Computed values

Crystal, Space group, System, Functional, Remark, Surface energy [J/m²]
HfLi2TeO6(11-23), "R3, #146", -, r2SCAN+rVV10, -, 1.7
SrYMgZr2N5, R3m, (10-17) surface, r2SCAN meta-GGA, may be polar, 1.4
SbAs, Pnma, (100) surface, r2SCAN+rVV10, -, 0.2
Sn4PoSe3(310), "Pm-3m, #221", -, r2SCAN+rVV10, perhaps lowered by a distortion, 0.3
Sb2Te2S(301), "Pnma, #62", -, r2SCAN+rVV10, -, 0.2
ZrFe2Co6Al3, Immm, (010) surface, r2SCAN meta-GGA, -, 2.2
RuMn22B6(11-1), "Cm, #8", -, r2SCAN meta-GGA, -, 1.9
SrRbBr3(100), "Pnma, #62", -, r2SCAN meta-GGA, -, 0.2